According to DFT (r2SCAN), a neutral P vacancy (site 2 of 2) in In6NP2As3 [P1] (24-atom cell, from the pure elements) has a formation energy E_f of 2.36 eV. According to MACE-MPA-0 (machine-learned potential), a neutral H vacancy defect (Vac_H) in K3H2F [I4/mmm] (30-atom supercell, referenced to the pure elements) has a formation energy E_f of 1.04 eV. At the AM05 level, ZrTiWSi2 [Cmmm] shows a ΔE_f of -0.76 eV/atom. According to r²SCAN+D3(BJ)-ATM, Rb2SnBr2Cl4 [I4/mmm] has a conduction-band effective mass of 0.44 m_e. At the PET-OMAD-S (machine-learned potential) level, La8Al2Ge [C2/m] shows a VRH shear modulus G of 14.94 GPa, a VRH Young's modulus of 39.92 GPa, a polycrystalline Poisson's ratio ν (Hill average) of 0.336, a longitudinal acoustic velocity (polycrystalline average) of 3.063 km/s, an aggregate shear-wave velocity V_S of 1.522 km/s and a Debye characteristic temperature from elastic data of 165.6 K. At the HSE12 level, the H2MnOCl2(100) surface [Pnma] (film thickness 8.9 Å) shows a largest local spin magnetic moment μ_spin of 4.612 μ_B. According to hybrid DFT (HSE06), the (100) surface of PbSn2S2Se [Cmc21] (11.3 Å film) has a calculated smallest direct gap of 1.266 eV. At the HISS level, the (11-20) surface of KTlO2 [R-3m] (5.2 Å film) shows a calculated smallest direct gap of 3.597 eV. According to r²SCAN+rVV10, the Sr2In2O5(100) surface [C2/m] (film thickness 19.2 Å) has a calculated electronic band gap of 1.90 eV. According to DFT (r2SCAN), a Hf substitutional on Nb (Hf_Nb) (site 2 of 2) in Ta3Nb2Mo2P7 [P3m1] (substituted fraction x = 1/6) has a DOS within ~0.4 eV of E_F of 0.323 states/eV per atom. At the DFT-PBEsol level, MgMnAu14 [P4/mmm] shows a DOS within ~0.4 eV of E_F of 0.349 states/eV per atom, a spin polarization near E_F of -16.78 % and a largest local spin magnetic moment μ_spin of 4.194 μ_B. At the hybrid DFT (HSE06) level, the AuAgIn(110) surface [I4mm] (film thickness 4.5 Å) (remark: doubtful: it includes the strain energy of another functional's geometry) shows a specific surface energy of 0.60 J/m2. At the DFT (LDA) level, a Mn substitutional on Cu (Mn_Cu) (site 2 of 2) in Y2Cu2Te [P-6m2] (25% Mn substitution) (remark: doubtful) shows a total spin moment m_s of the cell of 2.461 μ_B. At the DFT-PBEsol level, TaMo6 [I4/mmm] shows a volume per atom of 15.6 Å³ per atom. At the DFT (LDA) level, Au substituting for Pt in L12 Pt3Sn [Pm-3m] (16.7% Au) shows a DOS within ~0.4 eV of E_F of 0.437 states/eV per atom. At the DFT-PBEsol level, Y5SnSe4 [I4/m] (remark: without LO-TO splitting) shows a highest Γ-point phonon frequency of 232 cm⁻¹.